tetragonal Cu$_{2}$Mn$_{2}$AsSb (P4mm) by PET-OMat-S (machine-learned potential) (remark: without LO-TO splitting) => highest-frequency Γ mode without LO–TO splitting 200 1/cm
rhombohedral BeZn$_{3}$S$_{3}$Se (R3m) by RPBE => calculated bandgap 1.81 eV
monoclinic tin tetrachloride (P2/c), (001) in-plane biaxial strain of +0.8% by SevenNet-l3i5+D3(BJ) (machine-learned potential) => E$_{strained}$ − E$_{unstrained}$ 0.236 meV per atom, avg. in-plane stress (+ = tension) 0.168 GPa
orthorhombic Cd$_{2}$MnO$_{4}$ (Fmmm), P = 7.5 GPa by GGA-PBEsol => largest atomic spin magnetic moment 2.455 μ_B
tetragonal NaLaZr$_{2}$O$_{6}$ (I$\bar{4}$2m) by BLYP (remark: doubtful) => m$_{e}$* 1.21 m₀
GaAlP2 (P3m1), +2.4% biaxial strain in the (11-20) plane by GFN1-xTB (tight binding) => volume per atom 22.7 Å³ per atom
Y3Sc3InN7 (R3m) by DFT-LDA => formation energy -2.09 eV per atom
AgBiO2 (R-3m) by PBE0 => calculated bandgap 2.51 eV